First-principles data

formula & space group & theory & mean Bader charge (C) [e] & mean Bader charge (H) [e] & mean Bader charge (O) [e] & mean Bader charge (Br) [e] \\
\hline
C$_{18}$H$_{18}$Br$_2$O$_{10}$ & P$\bar{1}$ & r2SCAN+rVV10 & 0.42 & 0.26 & -1.21 & -0.07 \\